Computed values

r²SCAN with semicore states run on a-GaZnO (Ga:Zn = 2:1), O atom (bonded to 2 Ga and 1 Zn at 1.83 to 1.94 Å), defect-free, quenched sample 5 (remark: such values missed their lab check; a learned potential made the glass) finished: electric quadrupole coupling constant C_Q of the O-17 nucleus = 5.20 MHz
HSE06 on r²SCAN geometries run on amorphous In-Ga-Zn oxide (In:Ga:Zn = 1:4:1), O atom (bonded to 1 In, 1 Ga and 2 Zn; 3.85 Å from the defect) at an O vacancy holding two H (charge +2; as one H on metal and a hydroxyl; the missing O was bonded to 3 Ga; nearest metals Ga at 1.5 Å, Zn at 2.9 Å, Ga at 3.0 Å, Ga at 3.0 Å and Ga at 3.0 Å) (remark: such values missed their lab check; a learned potential made the glass; includes a lasting rearrangement of the glass) finished: electric quadrupole coupling constant C_Q of the O-17 nucleus = -2.62 MHz
HSE06 on r²SCAN geometries run on a-GaZnO (Ga:Zn = 5:1), O atom (bonded to 3 Ga; 3.38 Å from the defect) at interstitial H (charge -1; as a hydroxyl; nearest metals Ga at 2.3 Å, Ga at 2.3 Å, Zn at 3.0 Å, Ga at 3.0 Å and Ga at 3.1 Å) (remark: such values missed their lab check; a learned potential made the glass; the structure isn't a minimum in HSE06; metals trap two of the electrons) finished: electric quadrupole coupling constant C_Q of the O-17 nucleus = 5.86 MHz
LAK on r²SCAN geometries run on amorphous In-Ga oxide (In:Ga = 2:1), O atom (bonded to 1 In and 2 Ga; 1.75 Å from the defect) at an O vacancy holding one H (charge +1; as H on metal; the missing O was bonded to 1 In and 2 Ga; nearest metals In at 1.6 Å, Ga at 1.9 Å, Ga at 3.2 Å, In at 3.2 Å and Ga at 3.3 Å) (remark: such values missed their lab check; a learned potential made the glass; includes a lasting rearrangement of the glass) finished: electric quadrupole coupling constant C_Q of the O-17 nucleus = 5.29 MHz
r2SCAN run on a-GaZnO (Ga:Zn = 1:1), O atom (bonded to 2 Ga and 1 Zn; 3.21 Å from the defect) at interstitial H (charge -1; as H on metal; nearest metals Zn at 1.6 Å, Zn at 1.8 Å, Ga at 2.8 Å, Zn at 2.9 Å and Zn at 2.9 Å) (remark: such values missed their lab check; a learned potential made the glass; usually not the lowest form at this charge) finished: electric quadrupole coupling constant C_Q of the O-17 nucleus = 4.52 MHz, EFG asymmetry parameter η = 0.39
HSE06 on r²SCAN geometries run on InGaZnO₄ in the amorphous phase, O atom (bonded to 2 In and 1 Ga; 3.02 Å from the defect) at an O vacancy holding one H (charge -1; as H on metal; the missing O was bonded to 3 In; nearest metals In at 1.7 Å, In at 1.8 Å, In at 2.2 Å, Zn at 3.1 Å and In at 3.2 Å) (remark: such values missed their lab check; a learned potential made the glass; it may ionize in a larger cell; metals trap two of the electrons, and in HSE06 such forms are almost never as stable as charge +1) finished: electric quadrupole coupling constant C_Q of the O-17 nucleus = 4.73 MHz
HSE06 on r²SCAN geometries run on amorphous InGaZnO_x (In/Ga/Zn molar ratio 2/3/1), O atom (bonded to 3 Ga; 2.72 Å from the defect) at interstitial H (charge +1; as a hydroxyl; nearest metals Ga at 2.3 Å, Ga at 2.5 Å, Ga at 2.5 Å, Ga at 2.9 Å and Zn at 3.0 Å) (remark: such values missed their lab check; a learned potential made the glass; includes a lasting rearrangement of the glass) finished: electric quadrupole coupling constant C_Q of the O-17 nucleus = 6.38 MHz
LAK on r²SCAN geometries run on amorphous In-Ga oxide (In:Ga = 1:2), O atom (bonded to 2 In and 1 Ga; 3.50 Å from the defect) at an O vacancy holding one H (charge -1; as H on metal; the missing O was bonded to 2 In and 1 Ga; nearest metals In at 1.6 Å, Ga at 1.8 Å, In at 2.5 Å, Ga at 3.1 Å and Ga at 3.3 Å) (remark: such values missed their lab check; a learned potential made the glass; metals trap two of the electrons, and in HSE06 such forms are almost never as stable as charge +1) finished: electric quadrupole coupling constant C_Q of the O-17 nucleus = 4.87 MHz